Computed values

amorphous Al3O3N, one triplet O2 molecule / r²SCAN+rVV10 (remark: not checked against measurements; a learned potential made the glass; the search can miss sites where the gas takes an electron or reacts; for the intact gas, which may also react with the glass; may be too low, as a cell with no path isn't counted; in some cells the gas reacts beyond the saddle, or the gas is partly an ion, which semilocal DFT favours, or some of the gas's spin passes to the glass, or another electronic state may be lower, or the barrier is only a lower bound for its path, or a lower path may be missing) / 4-cell median of the bottleneck energy on the easiest diffusion path through the glass, relative to the most stable site 3.30 eV / diffusion barrier height ΔE‡ + ΔZPE (highest point of the easiest path through the glass minus the lowest site, median of 4 cells) 3.29 eV
H at the symmetric Σ5 (210)[001] tilt GB in W (bcc), 1.11 at/nm² of solute / PBEsol (remark: the same calculation in r2SCAN missed its lab check) / impurity segregation energy at its preferred segregation site, relative to its preferred site in bulk tungsten (negative if bound) -1.05 eV
hydroxylated α-cristobalite SiO2(101) (single silanols, 4.9 OH/nm²), reaction OH* + NH3 → NH2* + H2O (surface group's replacement), in-plane supercell area of 1.63 nm² / rev-vdW-DF2//r²SCAN+rVV10 (remark: not checked against measurements; a higher saddle may lie on the way) / activation energy from the adsorbed state 1.65 eV / transition state energy E_TS referenced to the non-interacting reactants 0.95 eV / reverse activation barrier E_a,r with respect to the adsorbed products 1.23 eV
Al3Sc (Pm-3m, cubic), Bi in solid solution, chemical potentials bounded by the elemental phases or spontaneous vacancy formation, competing compounds not considered / r²SCAN (remark: this method missed its lab check) / Q (V_Al mechanism, equilibrium, Al-rich, from the most stable site) 2.20 eV / activation energy for Al-vacancy-mediated diffusion at equilibrium under Sc-rich conditions, referenced to the most stable site 1.54 eV
reaction Co(CO)3(NO)* → Co(CO)2(NO)* + CO* on the Al/Co termination of CoAl(110) precovered by CH3 at 4.4 per nm², in-plane cell area 0.91 nm² / rev-vdW-DF2 (remark: this method missed its lab check on clean surfaces' barriers; the saddle has no imaginary mode on a rigid slab; the layer rearranges into a higher form than its reference, and a lower one may exist; further bonds break past the saddle) / apparent activation energy relative to the gas-phase reactant -2.38 eV / transition-state energy relative to that on the clean surface, both referenced to the gas phase 0.31 eV
4H-SiC, vanadium replacing Si neighboring Cl replacing C, 4H polytype, charge 0, spin 1, on the quasi-cubic site of C and the quasi-cubic site of Si, about Cs symmetry, nucleus: V with 4 C at 1.98 to 2.46 Å and 1 Cl at 2.35 Å, part of the defect and with the most spin / PBEsol on HSE06 geometries (remark: not checked against measurements) / quadrupole coupling constant e²qQ/h for ⁵¹V -5.56 MHz
CO adsorbed on diamond(111), with one H on each top C atom, coverage 1.14 per nm², intact / rev-vdW-DF2//r²SCAN+rVV10 (remark: not checked against measurements) / adsorption energy, defined as E(adsorbate/surface) − E(surface) − E(free adsorbate) -0.08 eV
Ti2AlC (P63/mmc, hexagonal), vacancy-mediated migration of Hf, replacing aluminum, with an aluminum-site vacancy as its partner / RPBE on r²SCAN geometries (remark: not checked against measurements) / solute–vacancy binding enthalpy at 0 K (positive when the pair is bound) 0.02 eV
single oxygen vacancy flanked by 2 N that substitute for 2 O, near the interface of amorphous ZrO2 on amorphous Al2O3, 0.1 Å from interface 1 on the amorphous Al2O3 side / TASK (remark: one site in one model; a metastable level in HSE06; involves a charge at which two N have bonded as N2 or its anion; a nearby site is lower; a lower state of another sort isn't counted; the defect moves or rebonds away from this site; includes a wider rearrangement of the stack; the same calculation in HSE06 missed its lab check) / (+2/+1) charge transition level above the VBM of amorphous ZrO2 3.18 eV
scission of the Si-N bond of Si(NHSiH3)F2-NHSiH3 (a Si3N4 model cluster) by H2F3⁻ in aqueous solution, associative attack at 1 molar etchant, with 3 more water molecules included explicitly / B3LYP-D4/C-PCM (remark: this method missed its lab check; rough, as its top isn't a saddle; ωB97M-V's Si-N barriers are far below those from measured etch rates) / free energy rise between the two structures that determine the ωB97M-V barrier (25 °C) 53.5 kJ mol⁻¹
rutile SnO2, Mg_Sn, N↑ − N↓ equivalent to 1 μB at q = -1 and 0 μB at q = -2 / HISS + one-dimensional multiphonon theory with HSE06 coupling (remark: other routes probably dominate; such values missed their lab check badly, and real capture can be far faster) / electron capture cross section by direct multiphonon emission at room temperature for the defect in charge state -1 3.7e-22 cm²
hydroxylated MgO(111), with 13.1 bridging OH per nm², reaction O-H* + O-Mg(EtCp)* → (O)2Mg* + EtCpH (later ligand exchange; following O-H* + Mg(EtCp)2 → O-Mg(EtCp)* + EtCpH; the grafted Mg is bonded to one O and two OH of the surface), in-plane supercell area of 0.91 nm² / r²SCAN+rVV10 / ΔZPE of the reaction to the separated products 0.01 eV